First-principles data

Q: What does r²SCAN give for a pair of Mn atoms, each substituting for Ru, in ruthenium metal (space group P6₃/mmc) (96-site supercell, 3.78 Å apart on lattice sites 3.79 Å apart, 4 shared host neighbours, parallel moments) (remark: this method missed its lab check on indium's pairs in Cu and Ag; the functionals find different magnetic states; this functional magnetizes the host in some of these cells, perhaps spuriously)?
A: The E_b (positive if bound) is 0.025 eV.

Task: estimate the r²SCAN result for the interstitial-interstitial H–O complex in niobium metal (space group Im3̄m) (108-site cell, d(H–O) = 3.41 Å, 1 host neighbor in common, CN(H–Nb) = 4, CN(O–Nb) = 6) (remark: not checked against measurements).
Answer: E_b (positive if bound) -0.021 eV

Task: estimate the RPBE on rescaled r2SCAN geometries result for the Si-H pair (Si on Mo's site and interstitial H) in Mo (space group Im-3m) (108-site supercell, 4.75 Å apart, sharing 1 host neighbour, H beside 4 Mo) (remark: not checked against measurements).
Answer: E_b (positive if bound) 0.015 eV

Q: What does rev-vdW-DF2 on r2SCAN+rVV10 geometries give for V single atom on pristine 1T-phase PtS₂ monolayer, free-standing (remark: the same calculation in r2SCAN+rVV10 missed its lab check; at its deepest site the atom has taken the place of one Pt, which it pushed off)?
A: The adsorption energy at the most stable site, relative to the isolated atom (positive = bound) is 5.06 eV.

Q: What does rev-vdW-DF2 on r2SCAN+rVV10 geometries give for Sr single atom on free-standing 1L h-BN with a four-atom vacancy cluster (one N plus three neighbours) terminated by 6 H, one per rim atom (remark: the same calculation in r2SCAN+rVV10 missed its lab check)?
A: The adsorption energy at the most stable site, relative to the isolated atom (positive = bound) is 0.29 eV, the E_TS (through-sheet penetration, free atom = 0) is 1.26 eV, the relative energy of the deepest site (zero: adatom on pristine sheet) is -0.07 eV and the relative energy of the pass-through transition state (zero: adatom on pristine sheet) is 1.49 eV.

Q: What does rev-vdW-DF2 on r2SCAN+rVV10 geometries give for lone Cd atom on a substrate-free pristine GaSe single layer (remark: the same calculation in r2SCAN+rVV10 missed its lab check)?
A: The adsorption energy at the most stable site, relative to the isolated atom (positive = bound) is 0.12 eV and the E_TS (through-sheet penetration, free atom = 0) is 2.18 eV.

Q: What does RPBE on r2SCAN+rVV10 geometries give for Sr adatom on free-standing 1H-MoSe₂ monolayer with a MoSe_6 vacancy, one Mo removed with all six nearest Se (remark: the same calculation in r2SCAN+rVV10 missed its lab check; the empty opening is metastable)?
A: The adsorption energy at the most stable site, relative to the isolated atom (positive = bound) is 4.67 eV, the E_TS (through-sheet penetration, free atom = 0) is -4.16 eV, the relative energy of the deepest site (zero: adatom on pristine sheet) is -4.26 eV and the relative energy of the pass-through transition state (zero: adatom on pristine sheet) is -3.75 eV.

Q: What does rev-vdW-DF2 on r2SCAN+rVV10 geometries give for one N atom on free-standing graphene with a V2 defect (remark: barely checked against measurements)?
A: The E_b (most stable site, vs. free atom, positive when bound) is 7.23 eV, the E_ads(½ N₂) at the deepest site is -2.11 eV and the change in adsorption energy from the pristine sheet to the deepest site, negative if more strongly bound is -6.44 eV.